Computed values

neutral N atom interacting with a neutral Cd atom in vacuum, most stable electronic state found, E = 0 for the dissociated atoms / scalar-relativistic r2SCAN (remark: not checked against measurements) / interatomic potential at 1.6 Å: 2.833 eV / interatomic potential at 1.8 Å: 0.895 eV / interatomic potential at 2 Å: -0.025 eV / interatomic potential at 2.2 Å: -0.276 eV
Mg/Hf co-doped rocksalt AlN with 4.17% Mg and 4.17% Hf on the cation sites, zero stress, one Al₄₄Mg₂Hf₂N₄₈ special quasirandom structure (SQS) / r2SCAN+rVV10 / average QTAIM atomic charge of Al: 2.54 e / average QTAIM atomic charge of Hf: 2.41 e / average QTAIM atomic charge of Mg: 1.71 e / average QTAIM atomic charge of N: -2.50 e
the gas-phase dissociative ionization e⁻ + CF3CH2CH3 → CF3 + C2H5⁺ + 2 e⁻, parent molecule: 1,1,1-trifluoropropane / B2GP-PLYP-D3(BJ)//ωB97X-D3(BJ) (remark: this method's mean absolute error is over its lab check's limit) / minimum energy thermochemically required for the reaction at 0 K: 12.29 eV
amorphous ternary oxide containing indium and gallium in a mole ratio of 1 to 2, O atom (of a hydroxyl; neighbours Ga at 1.92 Å (which has 5 O), In at 2.27 Å (6 O); H at 0.978 Å; 0.98 Å from the defect) at interstitial H (charge -1; as a hydroxyl; nearest metals Ga at 2.3 Å, Ga at 2.6 Å, Ga at 2.7 Å, In at 2.8 Å and Ga at 3.1 Å) / r²SCAN (remark: not checked against measurements; a learned potential made the glass; metals trap two of the electrons, and in HSE06 such forms are almost never as stable as charge +1; includes a lasting rearrangement of the glass; without the cell's charged background, about 0.2 eV higher per unit of positive charge; with the core hole its sign may differ) / initial-state O 1s binding energy relative to the average for oxygen in the defect-free film: 0.02 eV / O 1s binding energy shift in the initial-state approximation, relative to the same atom without the defect: 0.00 eV
amorphous mixed oxide of indium, gallium and zinc in the atomic proportions 2:3:1, O atom (bonded to 2 Ga and 1 Zn; 3.32 Å from the defect) at an O vacancy (charge 0; the missing O was bonded to 1 In and 2 Ga; nearest metals In at 1.4 Å, Ga at 2.0 Å, Ga at 2.5 Å, Zn at 3.5 Å and Ga at 3.5 Å) / LAK on r2SCAN geometries (remark: such values missed their lab check; a learned potential made the glass) / NQCC C_Q for ¹⁷O: 5.15 MHz
alpha-quartz silica, As dopant on a Si site adjacent to a C dopant on a Si site (AsSi–CSi), charge 0, spin 1/2, about C1 symmetry, nucleus: O with 1 Si at 1.62 Å and 1 As at 1.73 Å, 1.73 Å from the atom with the most spin, the lower in isotropic coupling's size of 2 such / HSE06 (remark: this charge is never the stable one) / ¹⁷O isotropic hyperfine coupling constant: -19.4 MHz / anisotropic part b of the ¹⁷O hyperfine interaction (A∥ = a_iso + 2b): -6.97 MHz / nuclear quadrupole coupling constant of ¹⁷O: -8.24 MHz / asymmetry of the EFG tensor: 0.32 / Voronoi spin population of the atom: 0.036 electrons / local s-channel spin population (PAW-sphere projection): 0.002 electrons
cadmium telluride (CdTe) (F4̄3m), under uniaxial tension along [111], all other stress components relaxed / HSE06 on r2SCAN geometries (remark: on a coarse k-mesh that may miss the band edges) / band-gap energy at the highest point of the r2SCAN stress–strain curve: 0.82 eV
(0001)-oriented titanium with a clean surface, etch step HCl(g) → Cl (on 3 Ti) + H (on 3 Ti) (HCl breaking its H-Cl bond), periodic surface cell, 1.19 nm² in area / r2SCAN+rVV10 (remark: r2SCAN+rVV10's magnetism here may be an artefact) / difference in zero-point vibrational energy between the product and the separated reactants: 0.04 eV
clean (0001) facet of Ru, reaction AlMe2(OiPr) → AlMe(OiPr)* + Me* (AlMe2(OiPr) = isopropoxodimethylaluminium) at a full inhibitor layer of bis(dimethylamino)dimethylsilane (bound by SiMe2(NMe2)2 → SiC6H17N2* + ½ H2; 1.9 per nm²), less one molecule per cell,, surface cell area 1.57 nm², p = 10 Pa / transition-state theory on rev-vdW-DF2//r2SCAN+rVV10 (remark: not checked against measurements; from a constrained structure, not a true saddle; with estimated vibrations) / activation energy for reaction out of the adsorbed state from the Arrhenius equation at 250 °C: 0.07 eV / log10 of the rate constant from the adsorbed state in s⁻¹ at 250 °C: 12.4 / log10(k_rev/s⁻¹) at 250 °C: 12.1 / log10 of the forward rate per site in s⁻¹ at 250 °C, ignoring the reverse reaction: 4.3
slab model of the orthorhombic Pca21 ZrO₂ (111) surface (free-standing, 8 cation layers), top and bottom surfaces each losing 4 O per 46 Å² cell and gaining 2 F per O lost, polar direction c / r2SCAN+rVV10 (remark: not checked against measurements) / average Bader charge on the cations of cation plane 1, counting from the surface with positive polarization charge: 2.75 e / average Bader charge on the cations of cation plane 2, counting from the surface with positive polarization charge: 2.69 e / average Bader charge on the cations of cation plane 3, counting from the surface with positive polarization charge: 2.68 e / average Bader charge on the cations of cation plane 4, counting from the surface with positive polarization charge: 2.68 e / average Bader charge on the cations of cation plane 5, counting from the surface with positive polarization charge: 2.69 e / average Bader charge on the cations of cation plane 6, counting from the surface with positive polarization charge: 2.68 e
amorphous Si₂N₂O functionalized with NH₂ at 1.7/nm², OH at 3.4/nm² and NH at 3.4/nm², reaction O-H* + SiMe3(NMe2) → O-SiMe3* + HNMe2 (SiMe3(NMe2) = (dimethylamino)trimethylsilane), 1.18 nm² of surface per supercell / optB88-vdW//r2SCAN+rVV10 (remark: not checked against measurements; its edge-sharing tetrahedra may be unusually reactive; one patch of a glass that a learned potential made; the slab has a lower form) / E(adsorbed products) − E(separated reactants): -1.46 eV / net reaction energy with reactants and products at infinite separation: -1.01 eV / byproduct desorption energy, E_des: 0.45 eV
parallel bilayer of MoSi2N4 midway between AbBcBbA BcCaCcB and AbBcBbA CaAbAaC stacking, anions in capital letters, lowest plane first, electric field D/ε0 applied along the stacking axis, positive bottom to top, atoms not allowed to move / r2SCAN+rVV10 (remark: not checked against measurements) / energy relative to AbBcBbA BcCaCcB stacking at -2 V/nm: 11.45 meV per unit cell / energy relative to AbBcBbA BcCaCcB stacking at -1 V/nm: 11.98 meV per unit cell / energy relative to AbBcBbA BcCaCcB stacking at -0.4 V/nm: 12.29 meV per unit cell / energy relative to AbBcBbA BcCaCcB stacking at 0 V/nm: 12.50 meV per unit cell / energy relative to AbBcBbA BcCaCcB stacking at 0.4 V/nm: 12.70 meV per unit cell / energy relative to AbBcBbA BcCaCcB stacking at 1 V/nm: 13.01 meV per unit cell
Cl_O defect in a-In-Ga-Zn-O with a cation ratio of In:Ga:Zn = 1:2:1, threefold O site in the pristine host, with Ga at 1.86 Å and In at 2.06 and 2.16 Å / r²SCAN (remark: a learned potential made the glass; not checked against measurements; one site in one model; may include the glass's own relaxation; the ion has left its site, so it's more like an interstitial near a neutral vacancy) / (1+/1-) transition level below the conduction band: -0.34 eV
the reaction Zn(C2H5)(acac)* → Zn(acac)* + C2H5* on Rh(111), acac: acetylacetonate / harmonic transition-state theory on RPBE//rev-vdW-DF2 / log10(k_rev/s⁻¹) at 300 °C, per site at unit coverages: 10.4 / log10 of the reaction probability per gas-surface collision at 300 °C: -8.8
[SiF₄(H₂O)₂] (solvent: water), six-coordinate octahedral, total spin 0 / ωB97M-V/SMD//B3LYP-D4 with 12 explicit outer waters / total charge on the outer waters from IAO population analysis: 0.32 e
beta-silicon nitride (P6₃/m), Pt dopant on a Si site (PtSi), ground-state configuration in each charge state / HSE06 (remark: the supercell may bias an open shell's anisotropy; not checked against measurements) / defect level E(+1/0) − Ev, hydrostatic strain with ΔV/V₀ = -1.5%: 0.827 eV / defect level E(+1/0) − Ev, hydrostatic strain with ΔV/V₀ = +1.5%: 0.831 eV / CTL (+1/0) referenced to the valence band edge, -2% in-plane biaxial strain on (001): 0.873 eV / CTL (+1/0) referenced to the valence band edge, +2% in-plane biaxial strain on (001): 0.788 eV / Fermi level above EV at which the stable charge state changes between +1 and 0, for the lowest-energy defect orientation at -1% strain under uniaxial stress along [100]: 0.813 eV / Fermi level above EV at which the stable charge state changes between +1 and 0, for the lowest-energy defect orientation at +1% strain under uniaxial stress along [100]: 0.766 eV